Simulation summary

r2SCAN+U run on trigonal Ta2NiO6 (space group P321, No. 150) (remark: the magnetic order is undecided) finished: magnetic moment = 0.07 μB per atom
r2SCAN+rVV10 run on trigonal RbCs2O (space group P-3m1, No. 164) finished: magnetic moment = 0.00 μB per atom
r²SCAN run on cubic In3S4 (space group P-43m, No. 215) finished: magnetic moment = 0.00 μB per atom
r²SCAN run on InO (space group I4/mmm) finished: magnetic moment = 0.00 μB per atom
r²SCAN run on tetragonal AlIn3P4 (space group I-42m, No. 121) finished: magnetic moment = 0.00 μB per atom
r²SCAN run on tetragonal Be4Ir4Ba (space group P42/n, No. 86) finished: magnetic moment = 0.00 μB per atom
r²SCAN run on monoclinic Zr8C3O2 (space group C2/m, No. 12) finished: magnetic moment = 0.00 μB per atom
r²SCAN run on tetragonal NiLaGe3 (space group I4mm, No. 107) finished: magnetic moment = 0.00 μB per atom
r2SCAN+rVV10 run on tetragonal RhO2 (space group I4/m, No. 87) (remark: the magnetic order is undecided) finished: magnetic moment = 0.00 μB per atom
r²SCAN run on Li3Mn3Sn2 (space group P4mm) (remark: the magnetic order is undecided) finished: magnetic moment = 0.46 μB per atom
PBEsol run on Cs2Ag3 (space group P-3m1) finished: magnetic moment = 0.00 μB per atom
PBEsol run on TiGeAs (space group P4/nmm) finished: magnetic moment = 0.00 μB per atom
r²SCAN run on monoclinic NbTa3Ca4N8 (space group P2/m, No. 10) finished: magnetic moment = 0.00 μB per atom
PBEsol run on tetragonal Hf5Sc2N8 (space group I4/mmm, No. 139) finished: magnetic moment = 0.00 μB per atom
HSEsol run on tetragonal SiB4Se4 (space group I-4, No. 82) finished: magnetic moment = 0.00 μB per atom
r²SCAN run on tetragonal Ga2AuAgTe4 (space group I-4, No. 82) finished: magnetic moment = 0.00 μB per atom
r2SCAN+U run on tetragonal WBa3O6 (space group I41/a, No. 88) finished: magnetic moment = 0.00 μB per atom
HSE06 run on orthorhombic Ta2O3Cl3 (space group Amm2, No. 38) finished: magnetic moment = 0.00 μB per atom
r2SCAN+rVV10 run on ZrI2 (space group R-3m) finished: magnetic moment = 0.00 μB per atom
r²SCAN run on Y4AsSe3 (space group P4/mmm) finished: magnetic moment = 0.00 μB per atom
r²SCAN run on tetragonal Os4TaHfSc2 (space group P4/mmm, No. 123) finished: magnetic moment = 0.00 μB per atom
r²SCAN run on monoclinic HfPtO4 (space group P2/c, No. 13) finished: magnetic moment = 0.00 μB per atom
r²SCAN run on NbV2O3 (space group P4/mmm) finished: magnetic moment = 0.00 μB per atom
r2SCAN+rVV10 run on rhombohedral Ag3YSe3 (space group R-3, No. 148) finished: magnetic moment = 0.00 μB per atom